| compound | case | theory | remark | log10(k$_1$/s⁻¹), forward step, T = 200 °C | log10(k$_1$/s⁻¹), forward step, T = 300 °C | log10(k$_1$/s⁻¹), forward step, T = 400 °C |
|---|---|---|---|---|---|---|
| HI* dissociation into H* and I* on CH$_2$CHCH$_2$-covered Ru(0001) (CH$_2$CHCH$_2$ coverage 2.9 nm⁻²) | slab area 1.02 × 10⁻¹⁴ cm² per cell | harmonic transition-state theory on RPBE//rev-vdW-DF2 | the reactant is unbound in this method, so this means little | 13.0 | 13.0 | 13.0 |